Simulation summary

crystal & case & functional & remark & result \\
\hline
wurtzite GaN with Zn on 8.33% of the cation sites and Ti on 8.33% of the cation sites & (0001) film at +2% biaxial strain, one quasi-random Ga40Zn4Ti4N48 cell & DFT-PBEsol & not checked against measurements & lattice constant a 3.263 Å; lattice constant c 5.120 Å \\
polar orthorhombic (Pca21) HfO2 with Si on 6.25% of the cation sites & stress-free, one quasi-random Hf30Si2O64 cell, single domain, axis 1 the long one and 3 along the polarization as counted from fluorite & DFT-r2SCAN & not checked against measurements & piezoelectric constant d33,f of a clamped film (along c) -5.57 pm/V \\
the gas-phase addition OsO4 + NH3 → OsO2(NH2O)(OH) & - & transition-state theory with Eckart tunneling on PW6B95-D3(BJ)//ωB97X-D3(BJ) & not checked against measurements; may be far slower at low pressure & log10 of the rate constant in cm³ molecule⁻¹ s⁻¹ (100 °C, high-pressure limit) -34.6; log10 of the rate constant in cm³ molecule⁻¹ s⁻¹ (200 °C, high-pressure limit) -30.0; log10 of the rate constant in cm³ molecule⁻¹ s⁻¹ (300 °C, high-pressure limit) -27.0; log10 of the rate constant in cm³ molecule⁻¹ s⁻¹ (400 °C, high-pressure limit) -24.8 \\
Ti segregated at the Σ9 (221)[1-10] symmetric tilt grain boundary in fcc Rh & substituting for Rh 3.6 Å from the boundary plane, one solute atom per 0.87 nm² & DFT-r2SCAN & this method missed its lab check & segregation energy from a substitutional site in bulk Rh (negative if bound) -0.18 eV \\
PH3 adsorbed on α-cristobalite SiO2(101) with 2.4 OSiMe3 and 2.4 OH per nm² & coverage 0.61 per nm², intact & RPA@PBEsol//r2SCAN+rVV10 & not checked against measurements; one of several forms of this termination & adsorption energy (negative if bound) -0.22 eV \\
the gas-phase dissociative electron attachment e⁻ + SiMe3(OEt) → SiMe2(OEt) + CH3⁻ & - & CCSD(T)//ωB97X-D3(BJ) & not checked against measurements & thermochemical threshold energy at 0 K 3.93 eV \\
amorphous InGaZnO4 with 6.9 OH groups per square nanometer & reaction O-H* + O-Hf(NEtMe)3* → (O)2Hf(NEtMe)2* + HNEtMe (later ligand exchange; following O-H* + Hf(NEtMe)4 → O-Hf(NEtMe)3* + HNEtMe; the grafted Hf is bonded to two O of the surface), 1.16 nm² cell & HSE06-D3(BJ)//r2SCAN+rVV10 & not checked against measurements; may be largely strain; one patch of a glass that a learned potential made & reaction energy (to the adsorbed products, before desorption) 0.00 eV \\
O vacancy with added Cl near the amorphous Al2O3/amorphous InGaZnO4 interface & 2.4 Å into the amorphous InGaZnO4 from interface 1 & DFT-r2SCAN & one site in one model; a nearby site is lower; a lower state of another sort isn't counted; a lower structure may be missing; not checked against measurements & passivation reaction energy (negative if exothermic) exchanging atoms with Cl2 molecules (Fermi level at mid-gap of amorphous InGaZnO4) -1.51 eV; passivation reaction energy (negative if exothermic) from HCl, releasing 1/2 H2 (Fermi level at mid-gap of amorphous InGaZnO4) -0.54 eV \\
a-In2O3 & O atom (bonded to 4 In; 3.52 Å from the defect) at an O vacancy (charge +2; the missing O was bonded to 4 In; nearest metals In at 2.1 Å, In at 2.2 Å, In at 2.3 Å, In at 2.7 Å and In at 3.5 Å) & LAK on r2SCAN geometries & such values missed their lab check; a learned potential made the glass; the structure isn't a minimum in HSE06; includes a lasting rearrangement of the glass; the sign means little, as η is near 1 & quadrupole coupling C_Q of ¹⁷O -2.88 MHz \\
dissociation of adsorbed SiBr4 into SiBr3* and Br* on Si-terminated C54 TiSi2(111) & - & r2SCAN+rVV10//rev-vdW-DF2 & not checked against measurements & reaction energy (each species adsorbed separately) -0.95 eV \\
amorphous In-Ga oxide (In:Ga = 1:5) & O atom (bonded to 1 In and 2 Ga; 2.35 Å from the defect) at an O vacancy (charge +2; the missing O was bonded to 3 Ga; nearest metals Ga at 1.7 Å, Ga at 2.1 Å, Ga at 2.2 Å, Ga at 2.4 Å and Ga at 3.2 Å) & HSE06 on r2SCAN geometries & such values missed their lab check; a learned potential made the glass & quadrupole coupling C_Q of ¹⁷O 4.14 MHz \\
MgO & Pt_i defect, with the pure elements as reservoirs & DFT-HSE06 & a lower state may be missing; a hybrid suits this metal reservoir poorly; not checked against measurements & formation energy with Fermi level in mid gap 10.18 eV; most stable charge with Fermi level in mid gap 0.00 e; formation energy with Fermi level at valence band top (charge +2) 4.92 eV; formation energy with Fermi level at valence band top (charge +1) 7.46 eV; formation energy with Fermi level at valence band top (charge 0) 10.18 eV \\
(2×1) structure of the clean Si0.5Ge0.5(001) surface & reaction Si2H6(g) → Si2H5* + H* (dissociative adsorption) at the two atoms of one dimer (bare Si and bare Si), 2.46 nm² cell & transition-state theory on rev-vdW-DF2//r2SCAN+rVV10 & r2SCAN+rVV10 missed its lab check on barriers; one random arrangement of the alloy & log10 of the rate constant of crossing the barrier in s⁻¹ (from the adsorbed state, 800 °C) 10.4; log10 of the rate constant of crossing the barrier in s⁻¹ (from the adsorbed state, 1000 °C) 10.6 \\
intermediate formed when MoOF4 undergoes gas-phase ligand exchange with AlH3 to yield MoH(O)F3 and AlH2F & singlet, with both the old and the new bonds & PW6B95-D3(BJ)//ωB97X-D3(BJ) (ωB97X-V for some structures) & not checked against measurements & enthalpy at 298 K relative to the separated reactants -135.7 kJ/mol \\
a-HfO2 and a-SiO2 between two TiN(001) electrodes (+1.7 O/nm²) & N atom (bonded to 1 Al at 2.02 Å, 4 Ti at 2.14 to 2.23 Å and 1 Hf at 2.33 Å; bonded to the added Al; in the electrode's outer plane against the amorphous HfO2) at Al on Ti's site (in the electrode's outer plane against the amorphous HfO2) in a stack & PBEsol ΔSCF on r2SCAN geometries & atoms' shifts narrowly missed their lab check; one small model of the interface & core-level N 1s binding energy (from the Fermi level, calibrated to one measured line) 397.14 eV; core-level N 1s binding-energy shift (relative to the mean line inside the electrode without the defect) -0.26 eV; initial-state part of the N 1s shift (relative to the mean line inside the electrode without the defect) -0.38 eV; final-state (screening) part of the N 1s shift (relative to the mean line inside the electrode without the defect) 0.12 eV \\
amorphous In-Ga-Zn oxide (In:Ga:Zn = 3:1:1) & In atom (neighbours O at 2.18, 2.19, 2.21, 2.23 and 2.34 Å; H at 1.86 Å; nearest metal Zn at 3.02 Å; 1.86 Å from the defect) at interstitial H (charge -1; as H on metal; nearest metals In at 1.9 Å, In at 2.1 Å, In at 2.9 Å, In at 3.2 Å and In at 3.7 Å) & HSE06 ΔSCF on r2SCAN geometries & not checked against measurements; a learned potential made the glass; usually not the lowest form at this charge; includes a lasting rearrangement of the glass; without the cell's charged background, about 0.2 eV higher per unit of positive charge & core-level In 3d binding-energy shift (relative to its element's mean in the defect-free film) -0.05 eV \\